1. 6H-silicon carbide (P6$_{3}$mc), biaxially strained by +1.6% in the (0001) plane, cell otherwise fixed: PET-OMAD-S (machine-learned potential) E$_{strain}$ 9.267 meV/atom, ⟨σ$_{∥}$⟩ (tension positive) 8.680 GPa
2. TiHfBr$_{5}$Cl$_{3}$ (P1), (001)-plane biaxial strain: -3%: PET-OMAD-S+D3(BJ) (machine-learned potential) E$_{strain}$ 6.263 meV/atom, ⟨σ$_{∥}$⟩ (tension positive) -1.333 GPa
3. Cd$_{2}$SrAs$_{2}$ (P$\bar{3}$m1), (0001)-plane biaxial strain: -2.4%: GGA-PBEsol E$_{strain}$ 12.14 meV/atom, ⟨σ$_{∥}$⟩ (tension positive) -3.194 GPa
4. InBP$_{2}$ (P$\bar{4}$m2), (001)-plane biaxial strain: +2%: GGA-PBE E$_{strain}$ 6.615 meV/atom, ⟨σ$_{∥}$⟩ (tension positive) 3.014 GPa
5. SnCdSb$_{2}$ (R3m), (0001)-plane biaxial strain: -3%: SevenNet-l3i5 (machine-learned potential) E$_{strain}$ 9.061 meV/atom, ⟨σ$_{∥}$⟩ (tension positive) -1.352 GPa
6. Ru$_{3}$TiO$_{8}$ (Immm), biaxially strained by +1.6% in the (001) plane, cell otherwise fixed: r²SCAN (remark: doubtful) E$_{strain}$ 10.37 meV/atom
7. WMoS4, sheet, +0.75% biaxial strain in its plane: PET-OMat-S (machine-learned potential) E$_{strain}$ 1.556 meV/atom, average in-plane stress σ$_{2D}$ (+ tensile, − compressive) 1.127 N/m
8. Bi2TeSe (P3m1), +1% biaxial strain in the (0001) plane: PET-OMat-S+D3(BJ) (machine-learned potential) E$_{strain}$ 1.119 meV/atom, ⟨σ$_{∥}$⟩ (tension positive) 0.520 GPa
9. o-lithium manganese(III) oxide, (010)-plane biaxial strain: +0.5%: PET-OMat-S+D3(BJ) (machine-learned potential) E$_{strain}$ 0.417 meV/atom, ⟨σ$_{∥}$⟩ (tension positive) 1.364 GPa
10. MoW$_{3}$S$_{8}$ (Pmm2), (010)-plane biaxial strain: -3.6%: GFN1-xTB (tight binding) E$_{strain}$ 33.59 meV/atom, ⟨σ$_{∥}$⟩ (tension positive) -9.296 GPa
11. Cd$_{4}$SSe$_{2}$Te (P3m1), (0001)-plane biaxial strain: -0.5%: PET-OMat-S (machine-learned potential) E$_{strain}$ 0.344 meV/atom, ⟨σ$_{∥}$⟩ (tension positive) -0.375 GPa
12. calcio-olivine (dicalcium silicate), (100)-plane biaxial strain: +2%: PET-OMat-S (machine-learned potential) E$_{strain}$ 5.716 meV/atom, ⟨σ$_{∥}$⟩ (tension positive) 3.194 GPa
13. Nb$_{2}$O$_{5}$ (niobium pentoxide) (Cmmm), under uniaxial strain of -1.2% in the [100] direction: revPBE (remark: doubtful: it includes the strain energy of another functional's geometry) E$_{strain}$ 4.006 meV/atom
14. Mo6PbS8 (R-3), +3% biaxial strain in the (0001) plane: GGA-PBEsol E$_{strain}$ 12.43 meV/atom, ⟨σ$_{∥}$⟩ (tension positive) 3.429 GPa
15. ZnCdS$_{2}$ (P3m1), uniaxial strain ∥ [1$\bar{1}$00]: -3.6%, transverse dimensions constant: GGA-PBEsol E$_{strain}$ 9.275 meV/atom, σ$_{uniaxial}$ (tensile > 0) -3.614 GPa
16. Ba2ZrTiO6 (Fm-3m), +2% biaxial strain in the (001) plane: PET-OMat-S (machine-learned potential) E$_{strain}$ 10.20 meV/atom, ⟨σ$_{∥}$⟩ (tension positive) 5.565 GPa
17. corundum-type vanadium sesquioxide, under uniaxial strain of +1% in the [1$\bar{1}$00] direction: PET-OMat-S (machine-learned potential) E$_{strain}$ 0.619 meV/atom, σ$_{uniaxial}$ (tensile > 0) 1.800 GPa
18. BiAuSr (P6$_{3}$/mmc), (10$\bar{1}$0)-plane biaxial strain: -0.5%: SevenNet-l3i5 (machine-learned potential) E$_{strain}$ 0.206 meV/atom, ⟨σ$_{∥}$⟩ (tension positive) -0.212 GPa
19. L12 GaPt$_{3}$ (Pm$\bar{3}$m), under uniaxial strain of +4.5% in the [001] direction: revTPSS (remark: doubtful) E$_{strain}$ 20.43 meV/atom
20. HfNiSi2 (Pmn21), +0.75% uniaxial strain along [100]: MACE-MPA-0 (machine-learned potential) E$_{strain}$ 0.403 meV/atom, σ$_{uniaxial}$ (tensile > 0) 1.191 GPa
21. AgMo (Cmmm), biaxially strained by -2.4% in the (100) plane, cell otherwise fixed: PET-OMat-S (machine-learned potential) E$_{strain}$ 19.92 meV/atom, ⟨σ$_{∥}$⟩ (tension positive) -8.366 GPa
22. Zn$_{5}$Se$_{4}$Te (I$\bar{4}$m2), biaxially strained by +2% in the (100) plane, cell otherwise fixed: SevenNet-0 (machine-learned potential) E$_{strain}$ 7.338 meV/atom, ⟨σ$_{∥}$⟩ (tension positive) 2.264 GPa
23. NaMnO$_{2}$ (sodium manganese dioxide) (P$\bar{1}$), under uniaxial strain of +1% in the [001] direction: PBE+U (remark: doubtful: it includes the strain energy of another functional's geometry) E$_{strain}$ -0.181 meV/atom
24. Sn$_{2}$SSe (Pmm2), (001)-plane biaxial strain: +1%: r2SCAN+SOC E$_{strain}$ 1.530 meV/atom, ⟨σ$_{∥}$⟩ (tension positive) 0.947 GPa